Simulation summary

Mo₂Nb₂S₁₀W [#8] | HSE06+D3(BJ) | average DOS within approximately ±0.4 eV of the Fermi level: 0.242 states/eV per atom
(100)-oriented LaSi₄Sr surface [#119], 8.7 Å film | MACE-MPA-0 (machine-learned potential) | surface energy per unit area: 0.85 J/m^2
CaIn₂Ir₄Sn₄, film, in (001) orientation,, about 14 Å thick (on the ordered crystal's own axes), with Si for the outermost Sn | DFT-PBEsol | average DOS within approximately ±0.2 eV of the Fermi level: 0.479 states/eV per atom
AlPd₄ZnZr₂ [#164] | r²SCAN+rVV10 | average DOS within approximately ±0.4 eV of the Fermi level: 0.547 states/eV per atom